Computed values

Task: estimate the r²SCAN+rVV10 result for a shorted capacitor of tetragonal (P4mm) PbTiO3 (001) between Ir(001) electrodes (17 cation planes thick, ending in PbO, fcc Ir strained to fit the film, abrupt single-domain model, planes counted from the interface that the polarization points away from) (remark: not checked against measurements).
Answer: mean cation Bader charge in cation plane 13 1.42 e, mean cation Bader charge in cation plane 14 2.28 e, mean cation Bader charge in cation plane 15 1.43 e, mean cation Bader charge in cation plane 16 2.28 e and mean cation Bader charge in cation plane 17 1.10 e

Q: What does r²SCAN+rVV10 give for FE BaTiO3 (tetragonal, P4mm, (001) orientation) between the Ru-terminated faces of two RuAl(001) electrodes shorted together (17 cation-containing layers counted from one interface to the other in the polarization direction, BaO facing the electrodes, RuAl of CsCl type strained into registry with the film, atomically abrupt, monodomain) (remark: not checked against measurements; the electrode is strained by up to 5.9%)?
A: The mean cation Bader charge in cation plane 13 is 1.56 e, the mean cation Bader charge in cation plane 14 is 2.29 e, the mean cation Bader charge in cation plane 15 is 1.56 e, the mean cation Bader charge in cation plane 16 is 2.26 e and the mean cation Bader charge in cation plane 17 is 1.42 e.

Task: estimate the r²SCAN+rVV10 result for a shorted capacitor of tetragonal (P4mm) KNbO3 (001) between Co-ended CoAl(001) electrodes (17 cation planes thick, ending in NbO2, CsCl-type CoAl strained to fit the film, abrupt single-domain model, planes counted from the interface that the polarization points away from) (remark: not checked against measurements).
Answer: mean cation Bader charge in cation plane 13 2.86 e, mean cation Bader charge in cation plane 14 0.83 e, mean cation Bader charge in cation plane 15 2.85 e, mean cation Bader charge in cation plane 16 0.83 e and mean cation Bader charge in cation plane 17 2.38 e

Task: estimate the r²SCAN+rVV10 result for a P4mm PbZr0.5Ti0.5O3(001) slab between two MoO2-terminated SrMoO3(001) electrodes held at the same potential (17 cation planes thick, ending in PbO, ordered alloy, cubic perovskite SrMoO3 strained to fit the film, abrupt single-domain model, planes counted from the interface that the polarization points away from) (remark: not checked against measurements).
Answer: mean cation Bader charge in cation plane 13 1.40 e, mean cation Bader charge in cation plane 14 2.45 e, mean cation Bader charge in cation plane 15 1.39 e, mean cation Bader charge in cation plane 16 2.43 e and mean cation Bader charge in cation plane 17 1.37 e

Q: What does r²SCAN+rVV10 give for a shorted capacitor of tetragonal (P4mm) PbTiO3 (001) between Pt(001) electrodes (21 cation planes thick, ending in PbO, fcc Pt strained to fit the film, abrupt single-domain model, planes counted from the interface that the polarization points away from) (remark: not checked against measurements)?
A: The mean cation Bader charge in cation plane 13 is 1.43 e, the mean cation Bader charge in cation plane 14 is 2.29 e, the mean cation Bader charge in cation plane 15 is 1.43 e, the mean cation Bader charge in cation plane 16 is 2.29 e, the mean cation Bader charge in cation plane 17 is 1.43 e and the mean cation Bader charge in cation plane 18 is 2.29 e.

Task: estimate the r²SCAN+rVV10 result for a metal-ferroelectric-metal stack of (001)-oriented P4mm PbZr0.5Ti0.5O3 and Cu(001) electrodes at zero bias (17 cation planes thick, ending in PbO, ordered alloy, fcc Cu strained to fit the film, single domain, planes counted from the interface that the polarization points away from) (remark: not checked against measurements; an interface reacted).
Answer: mean cation Bader charge in cation plane 13 1.40 e, mean cation Bader charge in cation plane 14 2.46 e, mean cation Bader charge in cation plane 15 1.40 e, mean cation Bader charge in cation plane 16 2.47 e and mean cation Bader charge in cation plane 17 0.95 e

Q: What does r²SCAN+rVV10 give for FE KNbO3 (tetragonal, P4mm, (001) orientation) between the Rh-terminated faces of two RhAl(001) electrodes shorted together (17 cation-containing layers counted from one interface to the other in the polarization direction, KO facing the electrodes, RhAl of CsCl type strained into registry with the film, atomically abrupt, monodomain) (remark: not checked against measurements; the electrode is strained by up to 5.6%)?
A: The mean cation Bader charge in cation plane 13 is 0.83 e, the mean cation Bader charge in cation plane 14 is 2.86 e, the mean cation Bader charge in cation plane 15 is 0.83 e, the mean cation Bader charge in cation plane 16 is 2.82 e and the mean cation Bader charge in cation plane 17 is 0.78 e.

Task: estimate the r²SCAN+rVV10 result for FE BaTiO3 (tetragonal, P4mm, (001) orientation) between the Ir-terminated faces of two IrAl(001) electrodes shorted together (16 cation planes thick, ending in TiO2 below and BaO above, CsCl-type IrAl strained to fit the film, abrupt single-domain model, polarized toward the top interface, planes counted from the interface that the polarization points away from) (remark: not checked against measurements; the electrode is strained by up to 6.2%).
Answer: mean cation Bader charge in cation plane 13 2.28 e, mean cation Bader charge in cation plane 14 1.57 e, mean cation Bader charge in cation plane 15 2.27 e and mean cation Bader charge in cation plane 16 1.53 e